According to HSE, Sr2NbN3 (C2/c, no. 15) has a min. Sr–1NN distance of 2.599 angstrom and a longest Sr–neighbour distance in the first coordination sphere of 2.844 angstrom.

At the r²SCAN level, Sr2WAgO6 (C2/m, no. 12) shows a min. Sr–1NN distance of 2.451 angstrom and a longest Sr–neighbour distance in the first coordination sphere of 2.870 angstrom.

At the r²SCAN level, Sr2ZrBiO6 (P21/c, no. 14) shows a min. Sr–1NN distance of 2.509 angstrom and a longest Sr–neighbour distance in the first coordination sphere of 2.973 angstrom.

At the r²SCAN level, SrO4 (C2/c) shows a min. Sr–1NN distance of 2.577 angstrom and a longest Sr–neighbour distance in the first coordination sphere of 2.946 angstrom.

At the HSE level, Sr2Bi2O2Se3 (C2/m) shows a min. Sr–1NN distance of 2.473 angstrom and a longest Sr–neighbour distance in the first coordination sphere of 2.493 angstrom.

According to r²SCAN, SrPbCu4O6 (C2/m, no. 12) has a min. Sr–1NN distance of 2.634 angstrom and a longest Sr–neighbour distance in the first coordination sphere of 2.650 angstrom.

According to r²SCAN, Sr2Mo2CP2 (C2/m, no. 12) has a min. Sr–1NN distance of 2.832 angstrom and a longest Sr–neighbour distance in the first coordination sphere of 2.832 angstrom.